Calculated properties

Q: What does r²SCAN give for Li5NbO5 [C2/c]?
A: The Froehlich coupling parameter of the electron polaron is 2.85, the electron polaron binding energy is 241 meV, the polaron-renormalized electron effective mass is 1.8 mₑ and the ⟨ħω_LO⟩ is 81 meV.